formula	system	method	remark	IR intensity per cell from the dynamic dipole normal to the surface [km/mol]
(101)-oriented alpha-cristobalite SiO2 with 4.9 Q3 Si-OH surface sites per nm²	band of the O-H stretch of weakly hydrogen-bonded OH bonded to Si (the lower in wavenumber of 2 such; one mode per cell) at the reacting site after the step O-H* + HfCp2Me2 → O-Hf(C5H5)2Me* + CH4, 1.6 nm² surface cell	r2SCAN+rVV10	not checked against measurements; the product may have lower forms	170